Simulation summary

Formula; Symmetry; System; Functional; Remark; Result
Li6AsPO8; Pm; -; PBE+D3(BJ); doubtful: it includes the strain energy of another functional's geometry; ΔE_mix vs. Pmn21 Li3PO4 and Pmn21 Li3AsO4 2.131 meV/atom
C14 Laves phase TaFe2; -; Zn replacing Fe (Zn_{Fe}) (site 2 of 2), 12.5% Zn; revTPSS; -; "density of states N(E) averaged over approximately E_F ± 0.4 eV 0.940 states/eV per atom; spin polarisation in the vicinity of the Fermi level 4.73 %; total spin magnetic moment of the cell 9.654 μB; max. atomic spin moment m_s 1.552 μB"